Within r2SCAN on r2SCAN+rVV10 geometries, one H2 molecule in In₂O₃ with an amorphous structure (most favorable site in one cell, center to nearest glass atom 2.22 Å before insertion, shortest contact after insertion 2.10 Å for H–O) (remark: not checked against measurements; a learned potential made the glass; for the intact gas, which may also react with the glass) is found to have a gas insertion energy E_ins (w.r.t. the free gas, negative for binding) of 0.68 eV. The reaction Ga(C2H5)3(g) + NH2* → NH(Ga(C2H5)2)* + C2H6(g) (exchange with a surface group; the two bonds swap partners) at a surface In atom on otherwise bare InN(101̄0) (neighbouring N atom carrying H, lateral cell area 1.61 nm²) was studied in r2SCAN+rVV10 (remark: not checked against measurements; the surface rearranged as it relaxed), where its binding energy before reaction (negative if bound) equals -1.82 eV. An ordered monolayer of the alcohol C12H26O (R-OH → RO* + H*, R = dodecyl, H* on a surface anion) on clean rutile SnO₂(110) slab (4.66 × 10¹⁴ molecules/cm², 2 per cell) was studied in optB88-vdW on rev-vdW-DF2 geometries (remark: not checked against measurements; sensitive to the slab's thickness; protons moved, so the layer isn't quite the equation's product), where its per-molecule reaction energy ΔEr (from the uncoated surface and gaseous reactant, ΔEr < 0 favorable) equals -2.74 eV. Within transition-state theory on r2SCAN+rVV10, the reaction Ge2H6(g) → Ge2H5* + H* (dissociative adsorption) at the two atoms of one dimer (bare Ge and bare Ge) on adsorbate-free Si(001)-(2×1) (surface supercell of 2.36 nm²) (remark: this method missed its lab check on barriers; a barrierless path may exist) is found to have a log10 of the rate constant in s⁻¹ from the adsorbed state at 400 °C of 7.6 and a log10 of the rate constant in s⁻¹ from the adsorbed state at 600 °C of 8.6.